Simulation summary

At the r2SCAN level, Rh5MnMg4 (No. 123) shows a largest spin moment within a sphere of 3.79 μB.